Computed values

ZnInSiAs$_3$ (Cm, No. 8) by r2SCAN+rVV10 → bulk modulus 71 GPa
Sr$_3$Pd$_4$P$_4$ (Pmmm, No. 47) by DFT-r2SCAN → bulk modulus 94 GPa
CaScBi (I4/mmm, No. 139) by r2SCAN+rVV10 → bulk modulus 49 GPa
Ba$_9$Zn$_4$N (I4/m, No. 87) by r2SCAN+rVV10 → bulk modulus 18 GPa
HgGaAlS$_4$ (I$\bar{4}$, No. 82) by DFT-r2SCAN → bulk modulus 43 GPa
Ca$_2$Pt$_4$Al$_3$ (Cmce, No. 64) by DFT-r2SCAN → bulk modulus 125 GPa
Gd$_3$In (Pm$\bar{3}$m, No. 221) by DFT-r2SCAN → bulk modulus 48 GPa
SrMg$_9$Zn$_2$ (I4$_1$/amd, No. 141) by DFT-r2SCAN → bulk modulus 40 GPa
Y$_5$BiTe$_5$ (C2/m, No. 12) by r2SCAN+rVV10 → bulk modulus 53 GPa
HfIrGe (Pnma, No. 62) by DFT-r2SCAN → bulk modulus 211 GPa
vacancy-ordered double perovskite Rb$_2$PdBr$_6$ by r2SCAN+rVV10 → bulk modulus 19 GPa
Ta$_2$MoO$_6$ (P$\bar{3}$1m, No. 162) by r2SCAN+U → bulk modulus 192 GPa
antiperovskite La3InN (Pm-3m) by DFT-r2SCAN → bulk modulus 69 GPa
OsSbTe (P21/c) by r2SCAN+rVV10 → bulk modulus 137 GPa
WRh$_7$ (Fm$\bar{3}$m, No. 225) by DFT-r2SCAN → bulk modulus 296 GPa
Ag2MgSnS4 (I-4) by r2SCAN+rVV10 → bulk modulus 60 GPa
NaCaMgAlSi$_4$O$_{12}$ (C2, No. 5) by r2SCAN+rVV10 → bulk modulus 133 GPa
TaMoO5 (C2/c) by r2SCAN+U → bulk modulus 206 GPa
Y$_6$In$_2$O (Fm$\bar{3}$m, No. 225) by DFT-r2SCAN → bulk modulus 65 GPa
Ce$_2$NiN$_3$ (Immm, No. 71) by DFT-r2SCAN → bulk modulus 195 GPa
Ti$_6$CN$_2$ (P4$_2$/mnm, No. 136) by DFT-r2SCAN → bulk modulus 209 GPa
Lu$_{16}$Bi$_{15}$IrO$_{48}$ (R3, No. 146) by DFT-r2SCAN → bulk modulus 97 GPa
SrBi$_2$ (P2$_1$/m, No. 11) by r2SCAN+rVV10 → bulk modulus 34 GPa
Sc4GaTe3 (P2/c) by DFT-r2SCAN → bulk modulus 64 GPa